Calculated properties

1. ordered Hf₀.₅Zr₀.₅Li (P4mm): PBEsol lowest optical phonon at the zone centre (negative if imaginary) 126.9 cm⁻¹
2. K₂Cd₂OSe₂ (C2/m), -3% biaxial strain in the (010) plane: r2SCAN lowest optical phonon at the zone centre (negative if imaginary) 66.65 cm⁻¹